Calculated properties

According to ωB97X-D3(BJ), the gas-phase formation of MoH2(O)2 and AlH2Br from MoH(O)2Br and AlH3 via ligand exchange has a Mo-H bond length in the first product (bond formed by the reaction) of 1.72 Å, a Mayer bond order of the new Mo-H bond in the first product of 0.94, a Hirshfeld atomic charge of molybdenum in product 1 of 0.86 e, a length of the newly formed Al–Br bond in the second product of 2.25 Å, a Mayer bond order of the new Al-Br bond in the second product of 1.18 and an Al Hirshfeld charge (product 2) of 0.49 e.
At the ωB97X-D3(BJ) level, the gas-phase ligand exchange MoO2Br2 + GeH4 → MoH(O)2Br + GeH3Br shows a Mo-H bond length in the first product (bond formed by the reaction) of 1.70 Å, a Mayer bond order of the new Mo-H bond in the first product of 0.93, a Hirshfeld atomic charge of molybdenum in product 1 of 0.83 e, a length of the newly formed Ge–Br bond in the second product of 2.30 Å, a Mayer bond order of the new Ge-Br bond in the second product of 1.01 and a Ge Hirshfeld charge (product 2) of 0.30 e.